According to DFT (r2SCAN), rhombohedral Ag3Al4 (R-3m) has a permittivity at 633 nm (ε1) of -26 and a permittivity at 633 nm (ε2) of 27. At the DFT (r2SCAN) level, Rb2ZrSi3O9 (P63/m) shows a volume of 15 Å³ per atom.